Relaxed structures from a DFT study of interstitial O near the interface of Al2O3 on GaN(0001)

They can include metastable forms and reference structures, such as a clean host or a free molecule. Learned potentials proposed many of the starting structures, and made any amorphous part.

A periodic cell (Al52Ga75H4N75O80, charge -1, net moment 1 μB), relaxed in r2SCAN:
286
Lattice="11.4785 0 0 -0.4415 11.47 0 -0.3313 -0.3754 23.6772" pbc="T T T"
N 7.862 5.501 0.032
N 0.795 10.088 0.022
N 8.741 2.456 0.096
N 2.533 4.005 0.086
N 10.952 4.795 0.088
N 6.964 8.551 0.142
N 6.543 0.174 0.217
N 0.338 1.689 0.173
N 4.751 6.265 0.157
N 1.688 7.066 0.242
N 3.908 9.365 0.184
N 10.045 7.837 0.292
N 9.153 10.882 0.288
Ga 5.163 1.486 0.662
Ga 2.161 2.192 0.693
Ga 10.478 3.021 0.742
Ga 7.36 3.74 0.663
Ga 4.318 4.472 0.75
Ga 2.545 10.628 0.736
Ga 8.303 0.736 0.842
Ga 1.218 5.246 0.783
Ga 9.581 6.004 0.791
Ga 6.557 6.749 0.768
Ga 3.484 7.571 0.811
Ga 0.345 8.36 0.826
Ga 5.675 9.831 0.817
Ga 10.969 11.34 0.785
Ga 8.683 9.079 0.888
N 5.192 1.454 2.65
N 2.118 2.212 2.66
N 10.506 2.986 2.698
N 7.4 3.741 2.663
N 4.314 4.501 2.708
N 1.23 5.275 2.729
N 9.617 6.027 2.743
N 6.533 6.798 2.727
N 3.441 7.571 2.747
N 2.546 10.632 2.7
N 10.959 11.386 2.729
N 8.291 0.704 2.767
N 0.36 8.343 2.761
N 8.727 9.098 2.807
N 5.656 9.866 2.753
Ga 3.439 0.95 3.329
Ga 0.357 1.714 3.34
Ga 5.646 3.227 3.325
Ga 2.553 3.989 3.348
Ga 6.512 0.198 3.359
Ga 8.733 2.498 3.356
Ga 10.946 4.761 3.374
Ga 7.846 5.51 3.352
Ga 4.767 6.284 3.355
Ga 1.677 7.054 3.386
Ga 10.066 7.813 3.386
Ga 6.96 8.579 3.403
Ga 3.876 9.365 3.36
Ga 0.8 10.124 3.395
Ga 9.182 10.896 3.386
N 6.524 0.199 5.31
N 3.437 0.959 5.287
N 0.354 1.72 5.298
N 8.746 2.486 5.315
N 5.651 3.243 5.288
N 2.549 4 5.309
N 10.948 4.767 5.328
N 7.856 5.535 5.306
N 4.765 6.307 5.31
N 1.67 7.057 5.338
N 10.075 7.827 5.34
N 6.977 8.604 5.345
N 3.88 9.367 5.311
N 0.792 10.125 5.344
N 9.187 10.899 5.333
Ga 5.196 1.468 5.942
Ga 7.414 3.756 5.941
Ga 4.321 4.517 5.922
Ga 6.536 6.813 5.946
Ga 2.566 10.651 5.947
Ga 11.39 -0.052 5.964
Ga 8.293 0.7 5.954
Ga 2.111 2.218 5.96
Ga 10.513 2.985 5.966
Ga 1.231 5.272 5.979
Ga 9.619 6.041 5.958
Ga 3.436 7.582 5.951
Ga 0.357 8.337 5.988
Ga 8.757 9.111 5.97
Ga 5.644 9.887 5.952
N -0.084 -0.04 7.914
N 8.296 0.693 7.913
N 5.191 1.481 7.895
N 2.105 2.217 7.928
N 10.516 2.985 7.931
N 7.421 3.766 7.895
N 4.321 4.536 7.874
N 9.617 6.05 7.912
N 6.546 6.841 7.892
N 3.425 7.595 7.906
N 8.782 9.119 7.927
N 5.646 9.905 7.903
N 2.567 10.663 7.889
N 1.223 5.268 7.951
N 0.368 8.341 7.964
Ga 8.74 2.477 8.529
Ga 5.646 3.266 8.499
Ga 2.582 3.992 8.537
Ga 7.85 5.556 8.541
Ga 4.773 6.33 8.49
Ga 6.994 8.642 8.508
Ga 3.875 9.386 8.528
Ga 0.8 10.148 8.522
Ga 6.519 0.225 8.552
Ga 3.439 0.959 8.572
Ga 0.349 1.714 8.615
Ga 10.91 4.775 8.577
Ga 1.683 7.052 8.589
Ga 10.079 7.813 8.582
Ga 9.205 10.912 8.574
N 5.655 3.303 10.441
N 4.779 6.365 10.416
N 7.018 8.693 10.444
N 0.838 10.496 10.418
N 6.487 0.275 10.52
N 3.467 1.012 10.542
N 8.734 2.478 10.472
N 2.642 3.948 10.511
N 7.8 5.558 10.504
N 10.045 7.753 10.542
N 3.887 9.403 10.469
N 9.208 10.93 10.531
N 0.333 1.736 10.627
N 10.866 4.78 10.565
N 1.719 6.898 10.567
Ga 7.411 3.755 11.041
Ga 1.242 5.121 11.025
Ga 5.182 1.584 11.139
Ga 10.452 2.984 11.14
Ga 4.391 4.605 11.07
Ga 6.513 6.903 11.061
Ga 3.457 7.623 11.096
Ga 8.795 9.147 11.098
Ga 5.66 9.93 11.057
Ga 8.276 0.703 11.176
Ga 2.119 2.218 11.192
Ga 2.67 10.707 11.224
Ga -0.123 -0.059 11.333
Ga 9.489 6.013 11.293
O 1.208 9.395 11.337
Ga 0.263 7.863 11.381
H 8.29 0.66 12.711
O 6.611 7.407 12.826
O 7.353 3.404 12.879
O 4.806 4.833 12.923
O 1.146 4.946 12.871
O 3.871 7.519 12.898
O 9.109 8.988 12.925
O 5.369 9.954 12.886
O 4.771 2.088 12.966
O 1.897 2.394 13.123
O 10.409 2.972 13.077
O 8.98 6.133 13.136
O -0.251 10.797 13.102
O 2.647 10.997 13.111
O 0.191 7.782 13.275
Al 8.17 7.696 13.674
Al 5.708 3.445 13.764
Al 0.537 3.493 13.808
Al 5.332 8.332 13.813
Al 8.758 2.895 13.902
Al 4.004 6.082 13.932
Al 0.838 6.307 13.972
Al 4.217 10.779 13.967
Al 3.358 2.18 14.122
Al 10.601 9.248 14.062
Al 1.586 -0.217 14.309
O 8.661 1.315 14.749
O -0.4 5.366 14.765
O 2.427 6.171 14.795
Al 9.313 5.741 14.935
O 6.974 8.606 14.873
O 5.512 0.477 14.964
O 4.153 3.569 14.985
O 5.109 6.837 15.044
O 4.256 9.353 14.997
O 9.562 7.635 15.12
O 3.048 0.805 15.235
O 0.409 0.873 15.163
O 6.685 2.963 15.228
O 9.006 3.991 15.214
O 0.747 9.724 15.226
O 9.473 10.24 15.23
Al 10.148 0.498 15.377
O 0.885 3.396 15.547
Al 7.025 1.142 15.577
O 7.51 5.892 15.677
Al 8.003 9.593 15.965
Al 6.512 7.29 16.141
Al 7.488 4.184 16.335
Al 4.476 0.829 16.512
Al -0.121 4.781 16.47
O 7.253 11.056 16.536
Al 2.36 6.404 16.559
Al 0.556 1.971 16.678
Al 4.347 3.921 16.723
Al 4.028 9.09 16.686
O 2.509 8.16 16.844
O 10.299 1.331 16.903
Al 0.986 9.181 16.881
O 9.74 5.746 16.969
O 0.742 6.188 16.999
Al 9.637 7.528 17.031
O 7.977 8.23 17.115
O 6.142 1.394 17.182
O 3.824 2.346 17.314
O 5.926 4.477 17.376
O 3.276 5.182 17.434
O 5.306 8.005 17.351
O 10.804 8.835 17.409
O 3.952 10.718 17.434
O -0.216 3.455 17.683
O 8.483 3.751 17.817
Al 7.16 0.341 18.064
O 1.488 1.372 18.114
Al 9.611 2.435 18.082
O 1.567 9.87 18.472
Al 9.082 5.305 18.689
O 8.486 1.158 18.781
Al 3.304 2.319 18.996
O 9.727 7.199 18.995
Al 5.067 7.65 19.073
Al 10.266 9.251 19.095
Al 1.51 -0.023 19.215
Al 5.898 4.622 19.198
O 5.897 10.766 19.224
O 2.106 3.657 19.347
O 8.673 10.076 19.329
Al 4.081 10.638 19.345
O -0.641 10.97 19.299
Al 2.925 5.29 19.375
O 4.648 5.991 19.442
O 3.739 8.796 19.39
Al 0.276 3.42 19.466
O 1.688 6.629 19.477
O 3.395 0.594 19.595
O 10.553 2.118 19.618
O 10.654 4.913 19.612
Al 1.94 8.434 19.642
Al 9.844 0.442 19.693
O 4.804 3.267 19.684
O 7.537 5.205 19.698
Al -0.18 6.64 19.817
O 6.495 8.072 19.934
Al 7.105 9.665 19.855
O 0.122 8.492 20.067
O 1.572 -0.28 21.129
O 6.722 2.063 21.339
O 0.545 3.592 21.35
O 3.046 5.113 21.303
O 3.977 10.607 21.307
O 9.289 0.586 21.42
O 3.399 2.274 21.542
O 5.811 4.764 21.531
O 2.042 8.655 21.461
Al 5.241 2.933 21.56
O 8.943 3.846 21.585
Al 7.604 5.126 21.643
O 10.824 6.354 21.582
O 7.232 9.742 21.625
Al 3.165 0.447 21.667
O 8.032 6.915 21.719
O 4.824 7.637 21.733
O 10.022 9.258 21.731
Al 0.469 9.586 21.751
Al 8.343 2.116 21.883
Al 2.239 3.629 21.886
Al 10.598 4.535 21.856
Al 6.631 8.054 21.885
Al 4.478 5.886 21.97
Al 3.663 8.998 22.013
Al 9.636 7.526 22.146
Al 8.75 10.453 22.154
H -0.009 1.295 22.828
H 6.249 -0.228 22.873
H 1.344 6.719 22.899
N 3.096 0.508 23.638
N 5.261 2.867 23.638

A periodic cell (Al52Ga75H4N75O80, charge +1, net moment 1 μB), relaxed in r2SCAN:
286
Lattice="11.4785 0 0 -0.4415 11.47 0 -0.3313 -0.3754 23.6772" pbc="T T T"
N 7.862 5.497 0.035
N 0.796 10.088 0.036
N 8.741 2.458 0.105
N 2.526 4.005 0.078
N 10.954 4.785 0.128
N 6.963 8.555 0.149
N 6.539 0.174 0.227
N 0.338 1.688 0.187
N 4.747 6.264 0.164
N 1.684 7.063 0.249
N 3.905 9.365 0.188
N 10.046 7.833 0.291
N 9.157 10.889 0.283
Ga 5.159 1.485 0.669
Ga 2.159 2.195 0.7
Ga 7.355 3.737 0.666
Ga 4.312 4.469 0.748
Ga 2.545 10.628 0.742
Ga 8.299 0.734 0.843
Ga 10.475 3.006 0.764
Ga 1.227 5.244 0.796
Ga 9.575 6.005 0.8
Ga 6.553 6.751 0.764
Ga 3.482 7.573 0.815
Ga 0.343 8.358 0.831
Ga 5.669 9.83 0.821
Ga 10.968 11.338 0.793
Ga 8.684 9.084 0.881
N 5.182 1.446 2.66
N 2.11 2.207 2.673
N 10.501 2.971 2.716
N 7.392 3.73 2.666
N 4.305 4.496 2.712
N 1.229 5.268 2.737
N 6.525 6.792 2.724
N 2.538 10.626 2.71
N 10.954 11.378 2.737
N 8.284 0.697 2.771
N 9.61 6.017 2.752
N 3.435 7.567 2.754
N 0.352 8.334 2.769
N 8.72 9.095 2.806
N 5.644 9.86 2.759
Ga 3.429 0.941 3.336
Ga 5.637 3.22 3.324
Ga 7.831 5.5 3.343
Ga 6.505 0.19 3.358
Ga 0.352 1.7 3.354
Ga 8.723 2.49 3.361
Ga 2.547 3.982 3.356
Ga 10.945 4.748 3.37
Ga 4.76 6.278 3.355
Ga 1.673 7.046 3.386
Ga 10.055 7.806 3.382
Ga 6.949 8.572 3.392
Ga 3.867 9.361 3.366
Ga 0.793 10.116 3.397
Ga 9.177 10.893 3.384
N 6.513 0.188 5.311
N 3.417 0.942 5.302
N 0.344 1.694 5.319
N 8.735 2.478 5.321
N 5.635 3.23 5.287
N 2.535 3.992 5.32
N 10.95 4.742 5.323
N 7.83 5.516 5.293
N 4.755 6.299 5.314
N 1.662 7.044 5.338
N 10.052 7.809 5.341
N 6.954 8.593 5.337
N 3.86 9.361 5.325
N 9.18 10.896 5.335
N 0.778 10.109 5.35
Ga 5.182 1.455 5.934
Ga 7.397 3.741 5.941
Ga 4.311 4.507 5.919
Ga 9.599 5.999 5.915
Ga 6.529 6.801 5.945
Ga 8.728 9.111 5.939
Ga 11.382 -0.079 5.982
Ga 8.281 0.692 5.953
Ga 2.1 2.211 5.965
Ga 10.504 2.965 5.969
Ga 1.22 5.268 5.986
Ga 3.426 7.571 5.951
Ga 0.343 8.318 5.965
Ga 5.629 9.877 5.95
Ga 2.542 10.636 5.963
N 8.283 0.682 7.911
N 5.166 1.46 7.882
N 2.091 2.219 7.933
N 10.515 2.95 7.936
N 7.399 3.741 7.892
N 4.307 4.527 7.867
N 9.592 5.97 7.85
N 6.546 6.828 7.898
N 3.411 7.584 7.911
N 0.324 8.308 7.939
N 8.736 9.132 7.892
N 5.623 9.895 7.904
N 2.52 10.636 7.929
N -0.083 -0.092 7.963
N 1.208 5.282 7.973
Ga 9.984 7.773 8.423
Ga 6.501 0.219 8.545
Ga 8.727 2.465 8.53
Ga 5.623 3.243 8.492
Ga 2.566 4.002 8.54
Ga 4.769 6.313 8.48
Ga 6.973 8.634 8.511
Ga 3.863 9.373 8.526
Ga 0.772 10.08 8.543
Ga 3.419 0.953 8.559
Ga 0.348 1.681 8.614
Ga 10.898 4.747 8.571
Ga 7.838 5.523 8.553
Ga 1.66 7.076 8.594
Ga 9.179 10.899 8.583
N 9.744 7.435 10.328
N 5.606 3.268 10.42
N 4.806 6.345 10.405
N 6.466 0.282 10.5
N 3.411 0.989 10.517
N 8.729 2.495 10.471
N 2.597 4.022 10.504
N 7.779 5.496 10.519
N 6.995 8.715 10.453
N 3.86 9.397 10.475
N 9.186 11.026 10.542
N 0.364 1.631 10.618
N 10.896 4.704 10.556
N 1.716 7.088 10.611
N 10.476 8.57 10.554
O 0.957 10.185 10.557
Ga 7.353 3.715 11.048
Ga 1.217 5.247 11.032
Ga 10.477 2.905 11.139
Ga 4.38 4.587 11.067
Ga 6.546 6.888 11.057
Ga 3.54 7.601 11.094
Ga 5.637 9.956 11.066
Ga 8.232 0.758 11.188
Ga 5.143 1.563 11.175
Ga 2.127 2.258 11.189
Ga 8.698 9.293 11.155
Ga 2.68 10.715 11.207
Ga -0.092 -0.146 11.306
Ga 9.492 5.84 11.343
Ga 0.575 8.351 11.508
H 8.236 0.651 12.719
O 6.595 7.384 12.825
O 7.302 3.357 12.872
O 4.783 4.785 12.91
O 1.098 5.013 12.856
O 3.891 7.52 12.9
O 9.092 8.908 12.913
O 5.339 10.008 12.881
O 4.752 1.954 12.956
O 1.837 2.437 13.024
O -0.172 10.592 13.003
O 10.387 2.984 13.075
O 2.574 10.813 13.071
O 9.034 6.08 13.171
O 0.287 7.819 13.289
Al 8.144 7.634 13.672
Al 5.603 3.314 13.755
Al 0.511 3.553 13.798
Al 5.314 8.389 13.815
Al 8.714 2.895 13.889
Al 4.056 6.069 13.92
Al 0.869 6.313 14.021
Al 4.17 10.897 13.963
Al 10.571 9.157 14.118
Al 1.147 11.13 14.298
Al 2.884 2.381 14.483
O 8.65 1.32 14.747
O 2.474 6.157 14.78
O 6.98 8.615 14.848
O -0.282 5.173 14.852
O 5.541 0.48 15.015
O 4.134 3.592 14.993
Al 9.35 5.709 14.957
O 4.267 9.421 14.982
O 0.395 0.781 15.09
O 5.107 6.862 15.059
O 9.661 7.617 15.102
O 3.055 0.713 15.185
O 6.656 2.971 15.227
O 8.971 3.994 15.195
O 0.708 9.641 15.241
O 9.443 10.242 15.188
O 1.396 3.108 15.342
Al 10.137 0.501 15.364
Al 7.03 1.173 15.6
O 7.539 5.936 15.662
Al 7.967 9.637 15.94
Al 6.513 7.316 16.137
Al 7.459 4.209 16.301
Al 4.511 0.838 16.512
Al 2.449 6.493 16.52
Al 0.648 1.962 16.612
O 7.268 11.091 16.558
Al 4.345 3.955 16.726
Al -0.142 5.063 16.659
Al 4.084 9.16 16.674
O 10.351 1.436 16.827
O 0.754 6.522 16.838
O 2.601 8.219 16.837
Al 0.984 9.09 16.893
O 9.741 5.82 16.952
Al 9.625 7.605 17.042
O 7.976 8.269 17.078
O 6.159 1.437 17.215
O 3.819 2.358 17.277
O 5.923 4.518 17.369
O 3.229 5.202 17.422
O 5.337 8.05 17.354
O 10.768 8.906 17.431
O 0.019 3.543 17.501
O 3.985 10.754 17.465
O 8.517 3.813 17.776
Al 9.581 2.453 18.018
Al 7.159 0.364 18.085
O 1.52 1.357 18.076
O 1.559 9.844 18.473
O 8.512 1.186 18.748
Al 9.062 5.351 18.701
Al 3.32 2.318 18.975
O 9.697 7.215 18.991
Al 5.075 7.675 19.073
Al 10.276 9.312 19.118
Al 1.539 -0.027 19.196
Al 5.894 4.637 19.203
O 2.14 3.661 19.348
O 8.684 10.121 19.349
O 5.913 10.794 19.255
O -0.624 11.021 19.31
Al 0.318 3.47 19.389
O 10.722 4.963 19.421
Al 2.93 5.312 19.379
O 4.648 6.009 19.421
O 1.672 6.637 19.439
O 3.749 8.812 19.422
Al 4.098 10.653 19.37
O 10.58 2.194 19.496
O 3.397 0.602 19.598
Al 9.871 0.503 19.683
O 4.812 3.268 19.667
O 7.537 5.207 19.703
Al 1.945 8.441 19.652
Al -0.196 6.665 19.819
O 6.505 8.092 19.938
Al 7.118 9.685 19.869
O 0.113 8.496 20.076
O 1.584 -0.285 21.134
O 6.733 2.084 21.338
O 0.536 3.63 21.309
O 3.042 5.134 21.298
O 3.979 10.62 21.326
O 9.326 0.63 21.411
O 3.405 2.284 21.549
O 5.806 4.77 21.526
O 2.039 8.643 21.47
Al 5.241 2.937 21.558
O 8.966 3.856 21.575
Al 7.604 5.131 21.65
O 10.777 6.311 21.552
O 7.244 9.758 21.637
Al 3.164 0.456 21.679
O 8.022 6.92 21.725
O 4.83 7.641 21.739
O 10.028 9.262 21.737
Al 0.477 9.591 21.766
Al 8.348 2.132 21.894
Al 2.235 3.64 21.867
Al 10.607 4.515 21.929
Al 6.633 8.069 21.889
Al 4.477 5.895 21.979
Al 3.664 9.001 22.012
Al 9.629 7.525 22.142
Al 8.767 10.478 22.143
H -0.013 1.291 22.843
H 6.242 -0.23 22.883
H 1.351 6.718 22.906
N 5.259 2.866 23.646
N 3.091 0.511 23.652

A periodic cell (Al52Ga75H4N75O80, charge +2), relaxed in r2SCAN:
286
Lattice="11.4785 0 0 -0.4415 11.47 0 -0.3313 -0.3754 23.6772" pbc="T T T"
N 7.86 5.505 0.047
N 8.74 2.466 0.115
N 2.528 4.011 0.069
N 10.951 4.796 0.142
N 0.799 10.093 0.051
N 6.538 0.177 0.233
N 0.335 1.696 0.194
N 4.752 6.27 0.186
N 6.962 8.562 0.159
N 3.905 9.366 0.207
N 1.683 7.069 0.263
N 10.042 7.846 0.309
N 9.156 10.908 0.279
Ga 5.16 1.488 0.672
Ga 2.158 2.203 0.694
Ga 7.353 3.747 0.679
Ga 8.295 0.741 0.849
Ga 10.473 3.018 0.775
Ga 4.31 4.472 0.752
Ga 1.228 5.248 0.801
Ga 9.572 6.016 0.812
Ga 6.556 6.76 0.784
Ga 3.48 7.575 0.83
Ga 0.342 8.364 0.844
Ga 5.67 9.836 0.833
Ga 2.546 10.632 0.755
Ga 10.967 11.346 0.8
Ga 8.681 9.102 0.885
N 5.179 1.455 2.662
N 2.107 2.216 2.667
N 10.491 2.989 2.725
N 7.385 3.744 2.677
N 4.301 4.501 2.716
N 1.223 5.274 2.745
N 6.524 6.801 2.744
N 2.535 10.632 2.722
N 10.946 11.388 2.748
N 8.275 0.707 2.777
N 9.602 6.03 2.76
N 3.433 7.571 2.766
N 0.349 8.342 2.782
N 8.713 9.106 2.809
N 5.644 9.867 2.77
Ga 3.426 0.953 3.329
Ga 0.347 1.719 3.342
Ga 5.632 3.227 3.33
Ga 6.496 0.198 3.365
Ga 8.714 2.499 3.362
Ga 2.543 3.989 3.355
Ga 10.935 4.768 3.38
Ga 7.832 5.512 3.363
Ga 4.758 6.283 3.36
Ga 1.67 7.051 3.389
Ga 10.046 7.818 3.382
Ga 6.95 8.582 3.409
Ga 3.868 9.364 3.369
Ga 0.787 10.125 3.402
Ga 9.162 10.899 3.385
N 6.494 0.195 5.321
N 3.412 0.954 5.294
N 0.332 1.727 5.306
N 8.717 2.487 5.322
N 5.627 3.236 5.296
N 2.529 3.998 5.321
N 10.928 4.777 5.339
N 7.834 5.532 5.321
N 4.748 6.304 5.321
N 1.659 7.05 5.342
N 10.045 7.824 5.338
N 3.864 9.361 5.327
N 9.151 10.898 5.338
N 6.957 8.602 5.36
N 0.767 10.122 5.367
Ga 11.348 -0.043 5.932
Ga 8.258 0.703 5.949
Ga 5.169 1.464 5.944
Ga 7.385 3.755 5.945
Ga 4.304 4.514 5.92
Ga 2.556 10.646 5.931
Ga 2.095 2.217 5.953
Ga 10.481 2.995 5.951
Ga 1.212 5.271 5.979
Ga 9.593 6.044 5.962
Ga 6.518 6.81 5.952
Ga 3.421 7.576 5.954
Ga 0.328 8.309 5.953
Ga 8.735 9.106 5.968
Ga 5.627 9.883 5.963
N 11.34 -0.037 7.903
N 8.247 0.697 7.912
N 5.14 1.463 7.902
N 2.086 2.211 7.927
N 10.474 2.999 7.916
N 7.382 3.761 7.902
N 4.298 4.528 7.87
N 9.588 6.058 7.923
N 6.527 6.833 7.906
N 3.407 7.585 7.919
N 0.337 8.309 7.934
N 8.762 9.109 7.934
N 5.622 9.894 7.927
N 2.538 10.636 7.903
N 1.2 5.275 7.961
Ga 0.755 10.124 8.313
Ga 0.315 1.74 8.545
Ga 8.702 2.479 8.522
Ga 5.608 3.245 8.5
Ga 2.559 3.997 8.522
Ga 7.827 5.543 8.549
Ga 4.756 6.311 8.486
Ga 6.977 8.628 8.518
Ga 3.857 9.365 8.541
Ga 9.134 10.906 8.543
Ga 6.472 0.224 8.56
Ga 3.397 0.932 8.578
Ga 10.883 4.785 8.563
Ga 1.666 7.057 8.589
Ga 10.059 7.812 8.603
O 0.41 10.345 10.207
N 5.593 3.253 10.436
N 4.776 6.327 10.415
N 6.408 0.272 10.529
N 0.288 1.802 10.548
N 8.691 2.482 10.466
N 2.6 3.968 10.485
N 10.851 4.806 10.546
N 7.796 5.537 10.521
N 7.026 8.671 10.461
N 3.877 9.357 10.498
N 9.079 10.939 10.524
N 3.349 0.89 10.554
N 1.702 6.986 10.601
N 10.071 7.77 10.58
Ga 1.217 5.16 11.027
Ga 11.168 0.123 11.121
Ga 10.393 3.037 11.127
Ga 7.346 3.737 11.05
Ga 4.36 4.569 11.067
Ga 6.508 6.875 11.055
Ga 3.495 7.57 11.118
Ga 8.799 9.136 11.146
Ga 5.676 9.911 11.054
Ga 8.17 0.738 11.19
Ga 5.08 1.558 11.2
Ga 2.098 2.22 11.153
Ga 9.493 6.02 11.291
Ga 0.29 7.957 11.449
N 0.96 9.804 11.429
Ga 2.76 10.627 11.367
O 0.214 10.528 12.442
H 8.265 0.672 12.725
O 6.625 7.348 12.826
O 7.275 3.345 12.87
O 4.779 4.786 12.906
O 1.045 4.913 12.859
O 3.912 7.515 12.919
O 5.446 9.948 12.886
O 4.651 2.019 12.985
O 1.867 2.403 12.973
O 9.17 8.944 12.986
O 10.338 2.984 13.055
O 9.065 6.115 13.176
O 2.733 10.839 13.23
O 0.206 7.706 13.325
Al 8.164 7.639 13.671
Al 5.593 3.339 13.769
Al 0.507 3.392 13.762
Al 5.375 8.317 13.827
Al 8.682 2.881 13.9
Al 4.058 6.049 13.924
Al 0.856 6.216 14.019
Al 4.341 10.793 13.993
Al 10.542 8.966 14.318
Al 1.261 11.131 14.347
O 0.221 0.612 14.354
Al 2.964 2.333 14.39
O 8.636 1.314 14.804
O 2.472 6.114 14.76
O -0.278 5.176 14.93
O 7.024 8.556 14.855
O 5.444 0.552 15.019
O 4.132 3.59 15.016
Al 9.36 5.69 14.972
O 4.423 9.383 15.032
O 5.124 6.807 15.074
Al 10.212 0.51 15.222
O 6.654 2.969 15.223
O 8.958 3.989 15.191
O 9.65 7.584 15.188
O 0.665 9.61 15.206
O 2.896 0.759 15.344
O 1.406 2.995 15.286
O 9.455 10.231 15.259
Al 6.986 1.171 15.605
O 7.565 5.92 15.722
Al 7.956 9.626 15.957
Al 6.522 7.288 16.17
Al 7.457 4.192 16.316
Al 2.509 6.54 16.478
O 7.12 11.029 16.495
Al 4.453 0.865 16.562
O 10.632 1.544 16.63
Al 4.326 3.967 16.748
Al -0.085 5.223 16.707
Al 4.148 9.18 16.72
Al 0.843 2.208 16.786
O 0.778 6.747 16.758
O 2.672 8.254 16.776
Al 0.961 8.917 16.875
O 9.764 5.818 17.027
O 7.941 8.281 17.125
O 6.141 1.449 17.226
Al 9.565 7.595 17.152
O 3.794 2.391 17.34
O 5.918 4.504 17.387
O 3.187 5.22 17.416
O 5.348 8.017 17.382
O 10.732 8.9 17.441
O 4.011 10.77 17.494
O 0.239 3.734 17.55
O 8.56 3.758 17.754
Al 9.626 2.38 17.868
Al 7.134 0.324 18.043
O 1.572 1.43 18.207
O 1.539 9.798 18.441
O 8.614 1.07 18.524
Al 9.071 5.284 18.734
O 9.685 7.212 19.039
Al 3.336 2.321 19.066
Al 5.081 7.664 19.102
Al 10.312 9.348 19.126
Al 1.578 -0.056 19.205
Al 5.892 4.627 19.223
O 5.947 10.791 19.272
O -0.598 11.054 19.28
O 10.578 2.215 19.378
Al 0.325 3.499 19.442
O 2.164 3.685 19.441
Al 2.917 5.339 19.404
O 4.64 5.997 19.419
O 1.642 6.646 19.423
O 3.753 8.81 19.42
O 8.717 10.119 19.385
Al 4.136 10.643 19.411
O 10.71 4.965 19.493
O 3.43 0.57 19.618
Al 9.887 0.514 19.652
O 4.838 3.254 19.702
O 7.541 5.175 19.704
Al 1.944 8.448 19.664
Al -0.22 6.683 19.869
Al 7.149 9.669 19.879
O 6.514 8.085 19.954
O 0.113 8.512 20.101
O 1.601 -0.309 21.131
O 6.747 2.082 21.335
O 0.513 3.603 21.334
O 3.032 5.17 21.325
O 9.328 0.658 21.372
O 4 10.605 21.351
O 3.401 2.276 21.532
O 5.807 4.78 21.537
O 2.048 8.63 21.482
Al 5.257 2.936 21.577
O 8.966 3.864 21.589
O 10.787 6.33 21.595
O 7.257 9.76 21.645
Al 3.174 0.443 21.691
Al 7.603 5.136 21.672
O 8.026 6.921 21.735
O 4.834 7.64 21.744
O 10.037 9.277 21.76
Al 0.484 9.583 21.789
Al 8.352 2.146 21.912
Al 2.235 3.647 21.851
Al 10.602 4.529 21.947
Al 6.637 8.073 21.905
Al 4.479 5.899 22.008
Al 3.668 8.992 22.037
Al 8.775 10.501 22.135
Al 9.624 7.543 22.164
H -0.02 1.304 22.849
H 6.241 -0.233 22.889
H 1.353 6.724 22.92
N 5.261 2.869 23.645
N 3.093 0.513 23.655
